DFT results

formula & case & method & remark & E − E$_{rutile}$ [meV per formula unit] \\
\hline
Nd-substituted anatase TiO$_{2}$ with 2 Nd on the Ti sublattice and 1 vacancy on the O sublattice per 16 f.u. & lowest arrangement found, stress-free & HSE06 on r2SCAN+rVV10 geometries & the same calculation in r2SCAN+rVV10 missed its lab check; the rutile cell is partly reconstructed; the rutile cell can't hold a distortion that may lower it; the anatase cell is partly reconstructed; the frozen 4f shell biases this method; these methods wrongly put other TiO2 phases below rutile & -77.0 \\